First-principles data

According to LDA, a neutral Sc vacancy in ScAlN2 (space group P3m1) (36-atom cell) has a total magnetization of the cell of 3 μ_B and a maximum site-projected spin moment of 0.457 μ_B. At the r2SCAN+D3(BJ)-ATM level, Ge substituting for Al in YAlO3 (space group R32) (1 in 8) shows a total magnetization of the cell of 1 μ_B and a maximum site-projected spin moment of 0.187 μ_B. According to LDA, cobalt at the copper position in Cu3Sn (space group P63/mmc, #194) (5.56% Co-doped) (remark: doubtful) has a total magnetization of the cell of 0.002 μ_B and a maximum site-projected spin moment of 0.001 μ_B. At the PBEsol level, a neutral nitrogen vacancy (next to 3 Sn) in Sn3Si3N8 (space group P-6, #174) (28 atoms per supercell) (remark: doubtful) shows a total magnetization of the cell of 1 μ_B and a maximum site-projected spin moment of 0.042 μ_B. According to PBEsol, indium at the silicon position in Na2CdSiO4 (space group C2221, #20) (1/4 substitution) has a total magnetization of the cell of 1 μ_B and a maximum site-projected spin moment of 0.125 μ_B. According to PBEsol, germanium at the arsenic position in Na2Mn2AsSb (space group P4mm, #99) (1/4 substitution) (remark: doubtful) has a total magnetization of the cell of 0.166 μ_B and a maximum site-projected spin moment of 3.388 μ_B. According to PBEsol, neutral copper at an interstitial site in Ba2HfO4 (space group I4/mmm, #139) (35 atoms per supercell) (remark: doubtful: the moment doesn't fit the electron count, so bands are partly filled on this k-mesh) has a total magnetization of the cell of 0.598 μ_B and a maximum site-projected spin moment of 0.022 μ_B. At the PBEsol level, a neutral oxygen vacancy (site 1 of 5) in K2TaNbO6 (space group Pm, #6) (30 atoms per supercell) (remark: doubtful) shows a total magnetization of the cell of 0.499 μ_B and a maximum site-projected spin moment of 0.124 μ_B. At the PBEsol level, antimony at the zinc position in Cs2MgZnF6 (space group Fm-3m, #225) (1/4 substitution) shows a total magnetization of the cell of 1 μ_B and a maximum site-projected spin moment of 0.213 μ_B. According to r2SCAN+D3(BJ), phosphorus at the selenium position in Al2SeS (space group P-6m2, #187) (12.5% P-doped) (remark: doubtful) has a total magnetization of the cell of 1 μ_B. According to PBEsol, a neutral Fe-on-Si antisite in Fe4Si3Ge (space group R3) (32-atom cell) (remark: doubtful: the moment doesn't fit the electron count, so bands are partly filled on this k-mesh) has a total magnetization of the cell of 4.159 μ_B and a maximum site-projected spin moment of 2.143 μ_B. According to rev-vdW-DF2, neutral interstitial bromine in rhombohedral chromium tribromide (32 atoms per supercell) has a total magnetization of the cell of 23 μ_B and a maximum site-projected spin moment of 2.903 μ_B. At the PBEsol level, a neutral arsenic-on-indium antisite in CuPt-ordered InGaAs2 (space group R3m, #160) (28 atoms per supercell) (remark: doubtful) shows a total magnetization of the cell of 0.249 μ_B and a maximum site-projected spin moment of 0.043 μ_B. At the PBEsol+D3 level, a neutral phosphorus vacancy in Ga2PAs (space group Cm, #8) (biaxially strained by -0.75% in the (11-20) plane ({110} in cubic notation), cell of 36 atoms) (remark: doubtful) shows a total magnetization of the cell of 0.441 μ_B and a maximum site-projected spin moment of 0.074 μ_B. At the PBEsol level, manganese at the cobalt position in cobalt blue (CoAl2O4) (1/4 substitution) shows a total magnetization of the cell of 2 μ_B and a maximum site-projected spin moment of 4.213 μ_B. At the r2SCAN+D3(BJ) level, Se substituting for I in BiTeI (space group P63mc) (1 in 8) (remark: doubtful: the moment doesn't fit the electron count, so bands are partly filled on this k-mesh) shows a total magnetization of the cell of 0.891 μ_B and a maximum site-projected spin moment of 0.212 μ_B.